Simulation summary

- orthorhombic Ta2O5 (Pmma, orthorhombic): DFT (r2SCAN) (remark: has imaginary modes; without LO-TO splitting) ω_max(Γ) 909 cm⁻¹
- CaB2O4 (Pbcn): DFT (r2SCAN) (remark: without LO-TO splitting) ω_max(Γ) 1604 cm⁻¹
- hexagonal Ni3In (P63/mmc, hexagonal): DFT (r2SCAN) (remark: without LO-TO splitting) ω_max(Γ) 267 cm⁻¹
- B19 WIr (Pmma): DFT (r2SCAN) (remark: without LO-TO splitting) ω_max(Γ) 186 cm⁻¹
- tetragonal TbRh2Ge2 (I4/mmm, tetragonal): DFT (r2SCAN) (remark: without LO-TO splitting) ω_max(Γ) 273 cm⁻¹
- monoclinic AgCu4(AsO4)3 (C2/c, monoclinic): DFT (r2SCAN) (remark: without LO-TO splitting) ω_max(Γ) 856 cm⁻¹
- rhombohedral ZnCoF6 (R-3, rhombohedral): r2SCAN+U (remark: without LO-TO splitting) ω_max(Γ) 615 cm⁻¹
- GaC4N2H4Cl3 (C2/c): r2SCAN+rVV10 (remark: without LO-TO splitting) ω_max(Γ) 3207 cm⁻¹
- tetragonal AgGaSnSe4 (I-4, tetragonal): r2SCAN+rVV10 (remark: without LO-TO splitting) ω_max(Γ) 251 cm⁻¹
- orthorhombic La4O4S3 (Amm2, orthorhombic): DFT (r2SCAN) (remark: without LO-TO splitting) ω_max(Γ) 497 cm⁻¹
- Gd2W4O15 (P21/c): DFT (r2SCAN) (remark: without LO-TO splitting) ω_max(Γ) 1008 cm⁻¹
- orthorhombic LiSrAs (Pnma, orthorhombic): DFT (r2SCAN) (remark: without LO-TO splitting) ω_max(Γ) 356 cm⁻¹
- BaGa2Sb2O7 (R32): DFT (r2SCAN) (remark: without LO-TO splitting) ω_max(Γ) 901 cm⁻¹
- trigonal Zr(SeO3)2 (P-3m1, trigonal): r2SCAN+rVV10 (remark: has imaginary modes; without LO-TO splitting) ω_max(Γ) 984 cm⁻¹
- (H3O)In(HPO3)2 (P63mc): r2SCAN+rVV10 (remark: has imaginary modes; without LO-TO splitting) ω_max(Γ) 3386 cm⁻¹
- monoclinic Fe5O8 (C2/m, monoclinic): r2SCAN+U (remark: without LO-TO splitting) ω_max(Γ) 732 cm⁻¹